DFT results

compound; case; functional; remark; result
clean (001) face of HfO₂ in the monoclinic phase; C atom (bonded to 2 H, O and C) of intact adsorbed EtOH, surface concentration Γ = 0.95 nm⁻²; HSE06 ΔSCF on r2SCAN+rVV10 geometries; "its lab check passed, but had no case like this; the surface is metastable, as it has a lower form; at best metastable, as a reacted form is lower"; core-level C 1s binding energy (from the vacuum level of the adsorbate-free surface, calibrated to one measured line) 292.68 eV
an adlayer of PF3 on Ir(111); 1.03 nm² cell; optB88-vdW//rev-vdW-DF2; -; mean adsorption energy per adsorbate (negative if bound) (6.8 per nm²) -1.25 eV
bare Mo(110); "Cl atom (in Cl4Ta; bonded to Ta, and to Mo of the surface; one of 2 alike) of the adsorbed product of the step TaCl5 → TaCl4* + Cl*, coverage 0.89 per nm²"; PBEsol ΔSCF on r2SCAN+rVV10 geometries; "not checked against measurements; the product may have lower forms"; core-level Cl 2p3/2 binding-energy shift (relative to Cl bonded to Ta in gaseous TaCl5, the mean over its unlike such atoms, after adding the adsorbate-free surface's work function) -2.09 eV
F-doped anatase TiO₂ with 4 F substituting for O and 1 titanium vacancy per 16 formula units; relaxed to zero stress, lowest-energy configuration sampled, SG C2, axes as in ideal anatase, a ≤ b; DFT (LDA); not checked against measurements; "lattice constant a 3.758 Å; lattice constant b 3.758 Å; lattice constant c 9.365 Å; volume per formula unit 33.06 Å³; largest deviation of a cell angle from 90° 0.2 degrees"